Compound	Case	Theory	Remark	Result
gaseous BrF4	name: bromine tetrafluoride	ωB97M-V//ωB97X-D3(BJ)	-	F 2p weight in the hole orbital created by vertical ionization 57 %; Br 4p weight in the hole orbital created by vertical ionization 34 %; Br 4s weight in the hole orbital created by vertical ionization 7 %; root-mean-square (RMS) radius of the orbital from which the electron is removed in vertical ionization 1.6 angstrom
freestanding nanosheet of polar Pmn2_1-phase HfO2 with (010) faces and 2 cation layers	indexed on a 3.4 × 5.1 × 3.8 Å cell, bare	r2SCAN+rVV10	this method missed its lab check	relative change in interlayer spacing from the bulk value for cation layers 1 and 2 (layer 1 at the surface, mean of the two faces) 1.2 %
the reaction SiH2CH2CHCH2* → CH2CHCH2* + SiH2* on Ni-terminated δ-Ni2Si(100) (axes b < a < c)	-	RPBE//rev-vdW-DF2	not checked against measurements	reaction energy at infinite separation of the adsorbed species 0.44 eV
gas-phase reaction LaCp3(PH3) → LaCp3 + PH3	-	a collision-limit estimate on CCSD(T)//PBE0-D3(BJ)	not checked against measurements	log10 of the upper limit to the high-pressure-limit rate constant (s⁻¹) at 200 °C 11.7; log10 of the upper limit to the high-pressure-limit rate constant (s⁻¹) at 300 °C 12.7
zincblende BN	native B interstitial (B_i), charge 0, spin 1/2, about C2v symmetry, nucleus: N with 3 B at 1.28 to 1.43 Å, with the most spin	hybrid DFT (HSE06)	-	net p-electron spin within the atom's projector augmented-wave sphere 0.357 electrons
free-standing slab model of the anatase (I41/amd) TiO2 (112) surface containing 6 cation layers	at +2% biaxial strain, bare	HSE06 on r2SCAN+rVV10 geometries	not checked against measurements; the k-mesh can miss a band edge	bulk-referenced electron affinity (average of the two surfaces) 5.24 eV
elementary step CH3NH2* → CH2NH2* + H* on the Ru/Si-terminated (110) surface of RuSi in the CsCl structure type	-	harmonic transition-state theory on RPBE//rev-vdW-DF2	-	log10 of the rate constant of the forward reaction in s⁻¹ at 200 °C -1.4; log10 of the rate constant of the forward reaction in s⁻¹ at 300 °C 1.0; log10 of the rate constant of the forward reaction in s⁻¹ at 400 °C 2.7; log10 of the reverse rate constant in s⁻¹ at 300 °C, per site at unit coverages 7.0; log10 of the reaction probability per gas-surface collision at 300 °C -12.1
ZB InAs	Sr substituting for In (SrIn), with the pure elements as reservoirs	hybrid DFT (HSE06)	not checked against measurements	defect formation energy with EF halfway between the VBM and CBM 0.65 eV; stable charge state q at midgap EF 0.00 e; defect formation energy at the valence band maximum (q = 0) 0.65 eV; defect formation energy at the valence band maximum (q = -1) 0.89 eV